When hafnium zirconium nitride (HfZrN) (P-3m1) is calculated with HSE06, the calculated energy gap is 0.00 eV.

When ordered SiTe0.25S0.75 (P-1) is calculated with HSE06, the calculated energy gap is 0.37 eV.

When Zn3TeS2 (I-4m2) is calculated with r²SCAN+rVV10, the calculated energy gap is 1.66 eV.

We ran r2SCAN on lithium samarium copper phosphide (LiSmCu2P2) (P-3m1) (remark: 4f levels left out) and found that its calculated energy gap is 0.00 eV.